wurtzite AlSb in P63mc | DFT (r2SCAN) | formation enthalpy: -0.26 eV/atom; vs observed: AlSb (zincblende, F-43m): formation enthalpy -50.2 kJ/mol (300 K)
VB2O4 in Cc | r2SCAN+U | formation enthalpy: -2.46 eV/atom